With optB88-vdW//rev-vdW-DF2, we obtain for the reaction Hf(NH)I4* → Hf(NH)I3* + I* on Hf/N-terminated HfN(100) (remark: the same calculation in rev-vdW-DF2 missed its lab check; the program warned about an electronic state) a barrier height from the adsorbed reactant to the transition state of 0.30 eV.